formula	symmetry	case	functional	remark	conduction band minimum below the vacuum level [eV]
KNaGe7	P3m1	(11-20) surface, 9.4 Å film	LDA	-	3.06
SSb2SeTe	R3m, #160	2D form, 2 ML	LDA	doubtful	4.88
Ga2Al3AsSb4	R3m	(11-20) surface, 8.6 Å film	PBEsol	-	4.17
Mo4SSe7	Cm	sheet, 1 layer	rev-vdW-DF2	doubtful	4.01